NiRh₂Mo₃ (space group #187) | PBEsol | energy of formation -0.02 eV per atom